Simulation summary

1. Fr2NaTlCl6 (space group Fm-3m, no. 225), neutral Tl_Fr, relative to the pure elements, supercell of 40 atoms: r2SCAN meta-GGA defect formation energy 2.51 eV
2. YCo2BGe, (100) film, about 7 Å thick (on the ordered crystal's own axes), with Ni for the outermost Co: HSE12 E_vac − EF 3.54 eV
3. MgAl2 (space group Fddd, no. 70): HSE06 hybrid DFT density of electronic states g(E) within roughly 0.4 eV on either side of the Fermi level 0.372 states/eV per atom
4. FeNi2 (space group P-3m1, no. 164), Li_Ni, sublattice concentration 1/18: DFT (PBEsol) a 2.468 angstrom, cell parameter along the c axis 6.059 angstrom, mean dopant–neighbour distance over the 12 closest atoms 2.484 angstrom, ΔV/V (per-atom volumes) 0.095 %
5. CrRh3(1 0 0) surface (space group I4/mmm, no. 139), 3.7 Å thick film: DFT (PBEsol) E_vac − EF 4.95 eV
6. Ti4CuAl3(11-20) surface (space group R3m, no. 160), 7.1 Å thick film: HSE06 hybrid DFT (remark: doubtful: the k-mesh, or the interpolation on it, may be too coarse) density of electronic states g(E) within roughly 0.2 eV on either side of the Fermi level 0.493 states/eV per atom
7. ordered Hf0.75Zr0.25P (space group P3m1, no. 156), neutral Hf_Zr, relative to the pure elements, supercell of 32 atoms: MS-B86bl (remark: doubtful: it includes the strain energy of another functional's geometry) defect formation energy 0.28 eV
8. ordered Ta0.25Nb0.75Co3 (space group Im-3m, no. 229): r2SCAN meta-GGA volume 11.7 Å3/atom
9. FeAuSb4 (space group P2_1/c, no. 14), Pd_Au, sublattice concentration 1/4: r2SCAN meta-GGA substitution energy E_sub -0.56 eV
10. AlB6N7 (space group C2, no. 5), neutral V_Al, relative to the pure elements, supercell of 56 atoms: mBEEF (remark: doubtful: it includes the strain energy of another functional's geometry) defect formation energy 6.53 eV
11. MnFeGe(1 0 0) surface (space group Pnma, no. 62), 12.8 Å thick film: HISS magnetic moment 2.06 μ_B/atom
12. MgIn2Po4(1 0 1) surface (space group I-42m, no. 121), 11.4 Å thick film: DFT (PBEsol) ionization potential (IP) 4.77 eV